Calculated properties

Compound, Symmetry, System, Functional, Remark, Result
Zn₃O₄, Fd3̄m, -, PET-MAD-S 1.6 (machine-learned potential), -, wavenumber of the lowest-lying optical phonon at the Brillouin zone centre (negative if imaginary) 132.8 cm⁻¹
CsBa₂PBr₂, P6̄m2, -, GW (G₀W₀@LDA), -, calculated Eg^dir 2.253 eV
GaP, P6₃mc, same cell size and shape as GaAs, WC, -, wavenumber of the lowest-lying optical phonon at the Brillouin zone centre (negative if imaginary) 80.70 cm⁻¹
ScBiO₂Se, I4mm, -, PBE, -, electron effective mass m* 0.33 m_e
CdPbTe₂, P3m1, -, LDA, without LO-TO splitting, top zone-centre optical mode 156 cm⁻¹
TiSn₂Si₃O₁₂, P2, biaxially strained by +2% in the (100) plane, PBE0+D3(BJ), -, calculated electronic band gap 6.00 eV
Ti₃GeO₈, Pm, -, PBEsol, doubtful, electron effective mass m* 1.57 m_e
ZrW₂Mo, P2/m, -, PET-OMat-S (machine-learned potential), -, cell volume per atom 17.2 Å³/atom